compound, symmetry, functional, remark, mixing energy relative to BaZrAl4Ge4 and BaZrAl4Si4 in the P2/m structure [meV atom⁻¹]
Al4BaGe2Si2Zr, P2/m, RPBE, doubtful: it includes the strain energy of another functional's geometry, 9.111